Simulation summary

Formula  Theory  Remark  Result
one adsorbed Cu atom at a B-type step (triangular, {111}-like step face) on Cu(111)  transition-state theory on RPBE with r²SCAN+rVV10's prefactor  the same calculation in r2SCAN+rVV10 missed its lab check on barriers; the prefactor is assumed, and may be tenfold off  single-path rate of adatom descent at the step via atomic exchange at 25 °C 3.8e+08 s⁻¹; single-path rate of adatom descent at the step via atomic exchange at 100 °C 2.1e+09 s⁻¹; single-path rate of adatom descent at the step via atomic exchange at 250 °C 1.5e+10 s⁻¹; single-path rate of adatom descent at the step via atomic exchange at 400 °C 4.4e+10 s⁻¹
a single Ru adatom at a B step (with a triangular microfacet), with Mn in every third site of its edge, of Ru(0001)  transition-state theory on PBEsol  the same calculation in r2SCAN+rVV10 missed its lab check on barriers; functionals disagree on its spin; the added element's arrangement is assumed; the prefactor is assumed, and may be tenfold off  single-path rate of adatom descent at the step via atomic exchange at 25 °C 4.4e+07 s⁻¹; single-path rate of adatom descent at the step via atomic exchange at 100 °C 4.3e+08 s⁻¹; single-path rate of adatom descent at the step via atomic exchange at 250 °C 5.8e+09 s⁻¹; single-path rate of adatom descent at the step via atomic exchange at 400 °C 2.4e+10 s⁻¹
single Ir adatom at an A-type step on Ir(111) with 50% Ti in the edge row, at every other site  transition-state theory on PBEsol with r²SCAN+rVV10's prefactor  the same calculation in r2SCAN+rVV10 missed its lab check on barriers; the added element's arrangement is assumed; the prefactor is assumed, and may be tenfold off; only a scale, as the barrier is under 3 kT  single-path rate of adatom descent at the step via atomic exchange at 250 °C 2.2e+11 s⁻¹; single-path rate of adatom descent at the step via atomic exchange at 400 °C 3.7e+11 s⁻¹
a single Ru adatom at an A step (with a square microfacet) of Pt(111)  transition-state theory on r²SCAN+rVV10 with PBEsol's prefactor  this method missed its lab check on barriers; the adatom is metastable, as it's lower once it enters or rearranges the surface; the slab's magnetism may be an artefact; the prefactor is assumed, and may be tenfold off  single-path rate of adatom descent at the step via atomic exchange at 25 °C 3.4e+08 s⁻¹; single-path rate of adatom descent at the step via atomic exchange at 100 °C 2.1e+09 s⁻¹; single-path rate of adatom descent at the step via atomic exchange at 250 °C 1.7e+10 s⁻¹; single-path rate of adatom descent at the step via atomic exchange at 400 °C 5.2e+10 s⁻¹
a single Rh adatom at a B step (with a triangular microfacet), with Ti in every second site of its edge, of Rh(111)  transition-state theory on RPBE with PBEsol's prefactor  the same calculation in r2SCAN+rVV10 missed its lab check on barriers; the adatom is metastable, as it's lower once it enters or rearranges the surface; the added element's arrangement is assumed; the prefactor is assumed, and may be tenfold off; only a scale, as the barrier is under 3 kT  single-path rate of adatom descent at the step via atomic exchange at 25 °C 1.4e+11 s⁻¹; single-path rate of adatom descent at the step via atomic exchange at 100 °C 2.4e+11 s⁻¹; single-path rate of adatom descent at the step via atomic exchange at 250 °C 4.6e+11 s⁻¹; single-path rate of adatom descent at the step via atomic exchange at 400 °C 6.5e+11 s⁻¹